DFT results

We ran DFT (PBE) on the (100) face of LaPd$_{2}$Sb$_{2}$ (P4/nmm) (slab thickness = 7.0 Å) and found that its work function is 4.07 eV.
We ran rev-vdW-DF2 on a sheet of YTe3 (Cmcm) (1 layer) and found that its work function is 4.94 eV.
We ran DFT (PBE) on the (001) surface of RuNiGeSi (P21) (9.4 Å film) and found that its work function is 4.50 eV.
We ran DFT (r2SCAN) on the (110) face of SnSi$_{2}$ (I4$_{1}$/amd) (slab thickness = 8.7 Å) and found that its work function is 4.78 eV.